Simulation summary

α-cristobalite SiO2(101) with 4.9 Q³ silanols/nm², C atom (in C9H17HfN2; bonded to H, 2 C and Hf; one of 5 alike) of the adsorbed product of the step O-H* + HfCp(NMe2)3 → O-Hf(C5H5)(NMe2)2* + HNMe2, adsorbate coverage of 0.61 per nm²
functional: PBEsol ΔSCF on r²SCAN+rVV10 geometries
remark: not checked against measurements; the product may have lower forms
C 1s BE shift from gas-phase CpHf(NMe2)3 (reference atom: C bonded to H, 2 C and Hf): 0.29 eV